First-principles data

scalar-relativistic ωB97M-V run on isolated system of one neutral tin atom and one neutral mercury atom, lowest electronic state found, relative to the separated-atom limit (remark: not checked against measurements) finished: E_int at R = 0.9 Å = 527.6 eV, E_int at R = 1 Å = 337.0 eV, E_int at R = 1.1 Å = 220.0 eV, E_int at R = 1.2 Å = 144.4 eV, E_int at R = 1.3 Å = 94.04 eV, E_int at R = 1.4 Å = 61.09 eV
r2SCAN+rVV10 run on atomic O adsorbed on diamond(111), with one H on each top C atom, adsorbate surface density 1.14 × 10¹⁸ m⁻² (remark: the gap nearly closes, so it's sensitive to the cell and method; at best metastable, as a reacted form is lower in r2SCAN+rVV10) finished: smallest interatomic distance between non-bonded adsorbate O and surface H atoms = 2.06 angstrom
GGA-PBEsol run on Ir self-adatom on Ir(111) with 25 at.% Mn in the outermost layer (remark: the added element's arrangement is assumed) finished: distance to the closest Ir atom at the energetically most favorable site = 2.44 angstrom, zad − z_top(clean) at the lowest-energy site = 1.79 angstrom, Bader partial charge at the energetically preferred site = -0.12 e, absolute Hirshfeld spin moment of the adatom at its most stable site = 0.52 Bohr magnetons
r2SCAN-D4//ωB97X-D3(BJ) run on gaseous SnH3I, name: trihydridoiodotin (remark: not checked against measurements) finished: vertical IE = 9.40 eV, adiabatic ionisation potential (AIP) = 9.14 eV, EA_adiab = 1.07 eV
LAK on r2SCAN geometries run on amorphous phase of In-Ga-Zn-O with 1:1:2 cation stoichiometry, Ga atom (neighbours O at 1.85, 1.86, 1.87 and 1.90 Å; nearest metal Zn at 3.00 Å; 4.74 Å from the defect) at an O vacancy (charge +1; the missing O was bonded to 1 Ga and 2 Zn; nearest metals Ga at 1.8 Å, Zn at 2.0 Å, Zn at 2.4 Å, Zn at 3.5 Å and Zn at 3.7 Å) (remark: a learned potential made the glass; this form is never the stable one in HSE06) finished: s-channel spin population in the atom's projector augmented-wave sphere = 0.001 electrons, np↑ − np↓ within the atomic PAW sphere = 0.001 electrons, d component of the site-projected spin magnetisation (PAW sphere) = 0.001 electrons
ωB97M-V//r2SCAN+rVV10 with a CCSD(T) cluster correction run on hydroxylated α-cristobalite SiO2(101) with 4.9 single silanols per nm², etch step (*O)SiF3 + HF(g) → *OH + SiF4(g) (HF breaking the last Si-O back bond, with a neighbouring group of the surface as the proton's relay; once the site has reacted with 2 HF), surface area of 1.63 nm² per cell (remark: not checked against measurements) finished: adsorption energy of the reactant in the initial state, negative when bound = -0.62 eV, energy of reaction between the separated reactants and the separated products = -0.10 eV, ΔE_rxn (separated reactants → adsorbed products, before desorption) = -0.42 eV, E_des of the gaseous product = 0.32 eV
r2SCAN-D4//ωB97X-D3(BJ) (ωB97X-V for some structures) run on the gas-phase ligand exchange WOCl4 + AlH3 → WH(O)Cl3 + AlH2Cl (remark: not checked against measurements) finished: relative enthalpy ΔH of the singlet TS in step 2 of 2 at 298 K (separated reactants as zero) = -77.1 kJ mol⁻¹
scalar-relativistic LDA run on an isolated pair of neutral Si and Hf atoms, lowest electronic state found, relative to the separate atoms (remark: not checked against measurements; lacks spin-orbit coupling, which matters here) finished: E_int at R = 0.9 Å = 179.8 eV, E_int at R = 1 Å = 114.3 eV, E_int at R = 1.1 Å = 72.43 eV, E_int at R = 1.2 Å = 45.59 eV, E_int at R = 1.3 Å = 28.47 eV, E_int at R = 1.4 Å = 17.40 eV
LAK with a full core hole on r2SCAN geometries run on amorphous In-Ga-Zn oxide (In:Ga:Zn = 2:2:1), O atom (neighbours Zn at 1.89 Å (which has 4 O), In at 2.05 Å (6 O), In at 2.12 Å (6 O)), defect-free, quenched sample 3, 1 eV broadening, energy scale calibrated to ZnO's measured peak (remark: such values missed their lab check; a learned potential made the glass) finished: O K-edge onset energy (σ = 0.25 Mb) = 531.50 eV, normalized first moment of the O K-edge XAS spectrum over 528–548 eV = 538.58 eV, 1st peak energy in O K-XANES (of 3 peaks) = 533.0 eV, photon energy of O K-edge absorption peak 2 of 3 = 539.4 eV, O K-edge XAS peak energy E_peak (3rd of 3) = 543.2 eV
HSE run on 4H-SiC, vacancy-As pair (V_C–As_Si), 4H polytype, charge 0, spin 1/2, on the hexagonal site of Si and the quasi-cubic site of C, about Cs symmetry, nucleus: Si with 4 C at 1.88 to 1.90 Å, 3.06 Å from the atom with the most spin, mean of 2 alike finished: spin density integrated over the atom's Voronoi cell = 0.018 electrons, net s-electron spin within the atom's projector augmented-wave sphere = 0.003 electrons, Np↑ − Np↓ in the atom's PAW sphere = 0.007 electrons, Nd↑ − Nd↓ in the atom's PAW sphere = 0.002 electrons
LDA on r2SCAN+rVV10 geometries run on unsupported (111) nanosheet comprising 5 cationic layers of orthorhombic Pca21-HfO2, polar axis along c, under +1.5% biaxial strain, 1 OH⁻ adsorbed on the positive surface and 1 H⁺ on the negative surface per 46 Å² cell (remark: not checked against measurements) finished: specific surface energy (mean of both faces, relative to the equally strained crystal and free H2O at 0 K) = 1.24 J/m^2, energy relative to the bulk monoclinic (P21/c) phase without strain and free H2O at 0 K = 442.5 meV per cation, E_bulk(parent crystal, same strain) − E_bulk(monoclinic P21/c, unstrained) = 84.3 meV per cation, H2O uptake energy of the bare film, normalised to the number of charge pairs placed on its faces (negative if favourable) = -2.570 eV
r2SCAN+rVV10 run on bare Mo(110), HfCl4 adsorbed on a full inhibitor layer of pyridine (bound by pyridine → C5H4N* + ½ H2; 4.6 per nm²), 1.54 nm² cell (remark: not checked against measurements) finished: ΔE_ads for the molecularly adsorbed state (negative = stable) = -0.48 eV
transition-state theory on rev-vdW-DF2//r2SCAN+rVV10 run on amorphous TiO2 with 4.1 OH per nm², bis(ethylcyclopentadienyl)ruthenium adsorbed on a full inhibitor layer of butylphosphonic acid (bound by BuPO3H2 + OH* → PC4H10O3* + H2O; 3.4 per nm²), 1.46 nm² cell (remark: not checked against measurements; one patch of a glass that a learned potential made; with estimated vibrations) finished: Ea(molecular desorption, 250 °C) in the Arrhenius rate law = 0.70 eV, base-10 logarithm of the rate constant for desorption of the intact molecule in s⁻¹ at 150 °C = 9.9, base-10 logarithm of the rate constant for desorption of the intact molecule in s⁻¹ at 250 °C = 11.5, base-10 logarithm of the rate constant for desorption of the intact molecule in s⁻¹ at 350 °C = 12.6
r²SCAN run on cubic zinc-blende AlN with 4.17% of the cations substituted by Zn and 4.17% by Hf, cell and ions relaxed to zero stress, single Al44Zn2Hf2N48 SQS cell (remark: not checked against measurements) finished: energy relative to the wurtzite phase = 60.0 meV per formula unit
GGA-PBEsol run on polar orthorhombic (Pca21) ZrO2 with N on 3.12% of the anion sites and compensating vacancies on 1.56% of the O sites, (001) layer strained -2% along both in-plane axes, Zr32O61N2 cell, single ferroelectric domain, long axis labeled 1, polarized along axis 3 relative to the fluorite structure (remark: not checked against measurements; functionals disagree widely) finished: piezoelectric coefficient e33 = -0.55 C/m2
r²SCAN run on As1 Ga1 (F-43m, cubic), Si_Ga substitutional defect at a 90° Shockley partial with Ga core, Burgers vector 1/6⟨112⟩, line along ⟨110⟩, glide plane (111), core structure: glide set, with the double-period reconstruction, one defect per 16.0 Å of line (remark: this method missed its lab check in Si; includes the potential of a charged line, which depends on the cell) finished: Eb to the dislocation (Eb > 0 attractive), EF − E_VBM = 0.21 eV = 0.69 eV, Eb to the dislocation (Eb > 0 attractive), EF − E_VBM = 0.82 eV = 0.69 eV
harmonic transition-state theory on rev-vdW-DF2 run on formation of Ta(CH3O)N* and CH3OH* from Ta(CH3O)2N* and H* on the nitrogen-terminated (10-11) facet of ε-TaN (remark: this method missed its lab check on barriers; the saddle is only one stage's, and another may be higher; DFT didn't follow the whole path) finished: log10(kf/s⁻¹) at 200 °C, per site at unit coverages = -11.6, log10(kf/s⁻¹) at 300 °C, per site at unit coverages = -7.1, log10(kf/s⁻¹) at 400 °C, per site at unit coverages = -4.0, log10 of the reverse rate constant in s⁻¹ at 300 °C, per site at unit coverages = 9.3
HISS run on Si-I, vacancy-Bi pair (V_Si–Bi_Si), net spin moment: 1 μB for charge 0, 2 μB for charge -1 (remark: the spin is unsure; may be a broken-symmetry spin state; this method missed its lab check) finished: acceptor ionization energy (-/0) = 1.08 eV, transition level ε(-/0) measured down from the CBM = 0.34 eV
r²SCAN run on amorphous phase of In-Ga-Zn-O with 4:2:3 cation stoichiometry, O atom (bonded to 2 In, 1 Ga and 1 Zn; to 2 In and 1 Ga without the defect; 3.83 Å from the defect) at interstitial H (charge +1; as a hydroxyl; nearest metals Zn at 2.3 Å, In at 2.4 Å, Ga at 2.5 Å, Zn at 2.7 Å and In at 3.0 Å) (remark: such values missed their lab check; a learned potential made the glass; includes a lasting rearrangement of the glass) finished: ¹⁷O quadrupole coupling C_Q (eQV_zz/h) = -3.33 MHz, EFG asymmetry parameter η = 0.77
r²SCAN run on an extra Sr atom in amorphous Si3N4, Fermi level at mid-gap (remark: not checked against measurements; a learned potential made the glass; no lower charge was tried; the guest binds to a flaw of the glass in some cells) finished: q of the most stable charge state = 0.00 e
CCSD(T)//ωB97X-D3(BJ) run on electron-attachment-induced cleavage of vapor-phase InH3 into neutral InH2 and the atomic hydrogen anion (remark: not checked against measurements) finished: 0 K thermochemical threshold energy = 2.32 eV
r2SCAN with half a core hole run on a-InGaZnO4, O atom (neighbours Ga at 1.87 Å (which has 5 O), Ga at 1.91 Å (4 O), In at 2.19 Å (5 O), In at 2.38 Å (6 O)), non-defective cell, melt-quench realization 3, spectrum broadened by 1 eV, photon energies calibrated using the experimental ZnO peak (remark: such values missed their lab check; a learned potential made the glass) finished: O K-edge onset energy (σ = 0.25 Mb) = 532.49 eV, normalized first moment of the O K-edge XAS spectrum over 528–548 eV = 539.16 eV, 1st peak energy in O K-XANES (of 2 peaks) = 534.9 eV, photon energy of O K-edge absorption peak 2 of 2 = 540.8 eV
RPBE-D3//r2SCAN+rVV10 run on Hf(NEt2)4 adsorbed on β-Si3N4(0001) with 6.0 NH2 and 6.0 NH per nm², undissociated, 0.67 molecules/nm² (remark: not checked against measurements) finished: E_slab+ads − E_slab − E_ads,free = -1.06 eV
GGA-PBEsol run on polar orthorhombic (Pca21) HfO2 with Si on 6.25% of the cation sites, (001) film at -3% biaxial strain, one quasi-random Hf30Si2O64 cell, uniform polarization reversal with oxygen crossing the cation planes, through Pbcm (remark: the same calculation in r2SCAN+rVV10 missed its lab check; real films switch at far lower fields) finished: intrinsic coercive field from the maximum slope of the switching path, forward = 24.7 MV/cm, intrinsic Ec from the steepest slope of the path (backward) = 24.5 MV/cm
ωB97X-D3(BJ) run on gaseous SnMeI3⁺, doublet, cation of: triiodo(methyl)tin finished: widest I–Sn–I angle = 111 degrees
optB88-vdW//rev-vdW-DF2 run on reaction Ti(C6H6)2(g) + 6 AlH(CH3)2(g) → TiAl(s) + 5 Al(CH3)3(g) + 3/2 C6H6(g) (remark: this method missed its lab check, putting depositions too far uphill) finished: electronic reaction energy ΔEr = -4.49 eV, Gibbs reaction energy at 200 °C, all gases at 1 bar each = -3.53 eV, Gibbs reaction energy at 300 °C, all gases at 1 bar each = -3.46 eV, Gibbs reaction energy at 400 °C, all gases at 1 bar each = -3.37 eV
ωB97M-V//PBE0-D3(BJ) run on the gas-phase reaction In(OtBu) → In(OH) + Me2C=CH2 (remark: not checked against measurements) finished: enthalpy of reaction at 298 K = 58.2 kJ mol⁻¹, ΔG_rxn at 298 K and 1 bar = 9 kJ mol⁻¹, ΔG_rxn at 500 K and 1 bar = -26 kJ mol⁻¹, ΔG_rxn at 700 K and 1 bar = -61 kJ mol⁻¹
r2SCAN+rVV10 run on W (110), bare, reaction MoO2Cl2 → MoOCl2* + O* at a full inhibitor layer of butanal (bound by butanal → C4H7O* + ½ H2; 4.0 per nm²), A = 1.48 nm² per cell (remark: the inhibitors move aside, over an unknown barrier) finished: Mo–O distance between the reacting atoms in the transition state = 2.57 angstrom, Mo–W distance between the reacting atoms in the transition state = 3.05 angstrom, O–W distance between the reacting atoms in the transition state = 3.43 angstrom
DD-r2SCAN run on Mg1 O1 (Fm-3m, cubic), P substitutional on O (P_O), net spin moment: 0 μB for charge +5, 1 μB for charge +4 (remark: it has rearranged away from the named sites; one charge is never the lowest (negative U); an unsure charge correction) finished: generalised configuration coordinate offset ΔQ between the +5 and +4 charge states = 6.66 amu^½ Å, maximum displacement of any atom between the q = +5 and q = +4 geometries = 0.71 angstrom
LAK on r2SCAN geometries run on 3C-SiC (F-43m) with Ga on 1.56% of the C sites (7.6×10²⁰ cm⁻³), periodic array of neutral dopants, at the undoped r2SCAN lattice, no spin-orbit coupling (remark: not checked against measurements) finished: computed mean energy of the second-lowest majority-spin impurity band in the gap (above the valence band edge) = 1.04 eV, computed bottom of the second-lowest majority-spin impurity band in the gap (above the valence band edge) = 0.89 eV, computed top of the second-lowest majority-spin impurity band in the gap (above the valence band edge) = 1.18 eV, filling of the second-lowest majority-spin impurity band in the gap = 100 %, share on Ga of the second-lowest majority-spin impurity band in the gap = 29 %, weight of the second-lowest majority-spin in-gap impurity band on the atoms neighboring Ga = 24 %
TASK run on near-interface oxygen vacancy in a-Al2O3/a-InGaZn4O7, 3.0 Å from interface 2 in a-Al2O3, coordinated by 3 Al (remark: one site in one model; one charge is only metastable; includes a wider rearrangement of the stack; not converged with the cell's size; a lower structure may be missing; the same calculation in HSE06 missed its lab check) finished: thermodynamic charge-state transition energy (+2/+1) measured from the valence band top of amorphous InGaZn4O7 = 2.97 eV, thermodynamic charge-state transition energy (+2/0) measured from the valence band top of amorphous InGaZn4O7 = 2.39 eV
RPBE//rev-vdW-DF2 run on SiH2Cl* → SiHCl* + H* on Si-terminated HfSi(210) (b < c < a) (remark: not checked against measurements) finished: ΔE of reaction with adsorbates at infinite separation = 0.07 eV